Crystal & Symmetry & Case & Method & Result & lab value \\
\hline
TiTaN$_2$ & No. 194 & - & r2SCAN, from the Fermi surface & ⟨ħω_p⟩ 4.28 eV & - \\
RaPbO3 & Pm-3m & - & r2SCAN & average volume per atom 16.4 Å3/atom & - \\
FePt$_3$O$_6$ & No. 65 & - & r2SCAN+U & highest magnetic moment on any atom 3.54 Bohr magnetons; magnetization 0.00 T; energy by which FM order is favored over the best competing order -4 meV per magnetic atom & - \\
Ti$_6$PbTe (210) surface & No. 200 & - & r2SCAN+rVV10 & WF 3.86 eV & - \\
NdCrOS$_2$ & No. 12 & - & r2SCAN & mass per unit volume 5.44 g/cm3; decomposition energy (negative if stable) -19 meV/atom & - \\
Ag2SiTe3 & Cc & temperature: 600, bands: hse06, carriers: holes, doping: 19 & AMSET without the carriers' screening of phonons (r2SCAN's bands fitted to HSE06's, with spin-orbit coupling) & Fröhlich scattering rate for holes in the pristine material at 600 K 63.1 per ps; Seebeck coefficient calculated with AMSET at 600 K and a hole concentration of 10¹⁹ cm⁻³ 346 μV/K & - \\
bismuth telluride (Bi$_2$Te$_3$) & No. 166 & - & HSE06+D3 & calculated direct gap E$_g$^dir 0.63 eV; mass per unit volume 8.21 g/cm3; decomposition energy (negative if stable) -59 meV/atom & smallest direct gap 0.18 eV, density 7.73 g/cm³ (tetradymite) \\
TeS$_2$O$_8$ & No. 5 & - & r2SCAN+rVV10 & modulus of rigidity (G) 13 GPa; Young's modulus 34 GPa & - \\